Computed values

At the rev-vdW-DF2//r2SCAN+rVV10 level, a neutral Se atom on Ge's site in chlorine-terminated Ge(001)-2×1 surface (surface supercell of 1.28 nm²) (remark: r2SCAN+rVV10 missed its lab check) shows a layer-9-to-layer-2 segregation energy, negative values favour segregation of -0.39 eV, a segregation energy from the ninth to the third atomic layer (between the dimer rows), negative if favourable of -0.15 eV, an E(layer 4, between dimer rows) − E(layer 9) of -0.19 eV, an energy change on moving the atom from the ninth to the fourth layer, beneath a dimer row of -0.01 eV, an E_seg, 9th → 6th layer (negative if favorable) of -0.03 eV and a segregation energy from layer 9 to the outermost layer with the Cl at that surface site desorbed as ½ Cl₂, negative if favored of 0.14 eV.
According to HSE06-D3(BJ)//r2SCAN+rVV10, a neutral Bi atom on Si's site in clean Sb-terminated Si(001)-(2×1) (surface supercell of 2.36 nm²) (remark: r2SCAN+rVV10 missed its lab check; includes a rearrangement of the surface; its electronic state is in doubt) has a layer-9-to-layer-2 segregation energy, negative values favour segregation of -0.53 eV, a third-layer segregation energy under a dimer row, referenced to the ninth layer, negative if favourable of 0.29 eV and an energy change on moving the atom from the ninth to the fourth layer, beneath a dimer row of 0.19 eV.